Simulation summary

According to r2SCAN on r2SCAN+rVV10 geometries, a surface O atom (bonded to H and Si, and to Hf of the adsorbate; 0.1 Å above the adsorbate-free surface's top heavy atom) beside the adsorbed product of the step Ge-O-H* + Hf(NMe2)4 → Ge-O-Hf(NMe2)3* + HNMe2 (earlier: GeCl4 binds at O-H and loses Cl as HCl, then H2O replaces the grafted group's Cl with OH, releasing HCl (three times)) on (101) surface of α-cristobalite SiO2 with a single-silanol density of 4.9 nm⁻² (adsorbed at an areal density of 0.61/nm²) (remark: the product may have lower forms) has a Bader charge of O (ground state) of -1.49 e and a Bader charge of O (with the core hole, counting its charge) of -0.91 e.
According to DFT (r2SCAN), a Ru dopant on a Hf site in monoclinic HfO2 (space group P2_1/c, no. 14) (charge state -2) has a Bader charge of O (one atom 2.0 Å from the defect's centre) of -1.21 e, a Bader charge of O (mean over 2 atoms 2.1 Å from the defect's centre) of -1.22 e, a Bader charge of O (one atom 2.2 Å from the defect's centre) of -1.29 e, a Bader charge of O (mean over 2 atoms 2.3 Å from the defect's centre) of -1.31 e, a Bader charge of O (one atom 2.9 Å from the defect's centre) of -1.30 e and a Bader charge of Hf (one atom 3.0 Å from the defect's centre) of 2.62 e.
According to DFT (r2SCAN), the F-C pair (F_O–C_Al) in alpha-Al2O3 (charge state +2) has a Bader charge of O (one atom 2.5 Å from the defect's centre) of -1.67 e, a Bader charge of Al (mean over 2 atoms 2.9 Å from the defect's centre) of 2.51 e, a Bader charge of Al (one atom 3.3 Å from the defect's centre) of 2.50 e, a Bader charge of O (mean over 2 atoms 3.5 Å from the defect's centre) of -1.67 e, a Bader charge of O (mean over 3 atoms 3.6 Å from the defect's centre) of -1.67 e and a Bader charge of O (one atom 4.0 Å from the defect's centre) of -1.67 e.